| Crystal | Symmetry | Case | Functional | Remark | Result |
|---|---|---|---|---|---|
| BrClH2Sr2 | P4mm | P = 12 GPa | GW (G₀W₀@LDA) | - | computed smallest direct gap 4.956 eV |
| TaV2W | Fm-3m | - | DFT (PBE) | - | lowest optical phonon at the zone centre (negative if imaginary) 145.9 cm⁻¹ |
| Al2AsInN4 | P-42m | - | DFT (PBEsol) | - | computed band gap 0.00 eV |
| Ti4NbN5 | C2/m | - | GFN1-xTB (tight binding) | without LO-TO splitting | highest zone-center phonon 475 cm⁻¹ |